Computed values

Ir2Nb2Ca [I4/mmm, #139] was studied in r2SCAN meta-GGA, where its E_f equals -0.55 eV per atom. Within HSE06 hybrid DFT, CdCaSi2N4 [I-4, #82] is found to have an E_f of -0.94 eV per atom. Within rev-vdW-DF2, L-SbOF [Pnma] is found to have an E_f of -1.86 eV per atom. Zn2Ir [I4/mmm, #139] was studied in r2SCAN meta-GGA, where its E_f equals -0.23 eV per atom. SrBe2As2 [Pnma] was studied in r2SCAN meta-GGA, where its E_f equals -0.73 eV per atom. Within r2SCAN+U, Al2Mo2O12As [C2/c, #15] is found to have an E_f of -2.12 eV per atom. Within r2SCAN meta-GGA, GeSi [P-3m1, #164] is found to have an E_f of 0.03 eV per atom. Experimentally, NaAlO2 (Pna21) has a formation enthalpy of -273 kcal/mol (298 K). NaAlO2 [Pna21] was studied in r2SCAN meta-GGA, where its E_f equals -2.83 eV per atom.